DFT results

r2SCAN predicts that a Sc5AsS6(2 -1 1) slab (P1) has a γ_surf of 0.58 J/m².